When tetragonal Cr₅B₃ (I4/mcm) is calculated with PBE, the crystal density is 6.61 g/cm^3, the E_compound − E_competing phases is -8 meV/atom, the atomization energy per atom is 5.34 eV atom⁻¹ and the density of states at the Fermi energy is 0.78 per eV per atom.
When ZrReP (P-62m) is calculated with r2SCAN, the average volume per atom is 16 Å^3/atom.
We ran r2SCAN+rVV10 on cubic Cs₂AgRhCl₆ (Fm3̄m) and found that its average volume per atom is 26 Å^3/atom.
When tetragonal MnFeRh₂Te₂ (P4̄m2) is calculated with r2SCAN, the average volume per atom is 19 Å^3/atom.
We ran PBEsol+U+V (U and V by linear response) on tetragonal Ba₂CoF₆ (I4/mmm) and found that its maximum local magnetic moment (PBEsol+U+V) is 2.55 μB.
When monoclinic Ho₄B₂O₉ (C2) is calculated with PBE, the formation enthalpy is -3.2 eV atom⁻¹.
We ran PBEsol on hexagonal NbRuAs (P6̄2m) and found that its crystal density is 9.86 g/cm^3 and its density of states at the Fermi energy is 1.39 per eV per atom.
We ran r2SCAN+rVV10 on monoclinic Rb₂TeSe₄ (C2/m) and found that its magnetic moment per atom is 0.0 μB per atom.
We ran r2SCAN on monoclinic Li₂LuScO₄ (P2₁/m) and found that its crystal density is 5.66 g/cm^3, its E_compound − E_competing phases is 27 meV/atom and its atomization energy per atom is 6.05 eV atom⁻¹.
When MnCoNiAl (F-43m) (double counting: fixed, kelvin: 600) is calculated with PBEsol+DMFT at 600 K with a fixed double counting, paramagnetic, the Eg (DMFT, paramagnetic) is 0.0 eV, the largest long-time local moment (z component, paramagnetic DMFT) is 3.4 μB and the maximum root-mean-square z component of the instantaneous local moment in DMFT is 3.58 μB.
When hexagonal V₃Mo₂GaC₄ (P6̄m2) (no spin) is calculated with r2SCAN, the incompressibility is 261 GPa.
When tetragonal KInAt₄ (I4₁/a) is calculated with r2SCAN, the crystal density is 5.55 g/cm^3 and the E_compound − E_competing phases is 28 meV/atom.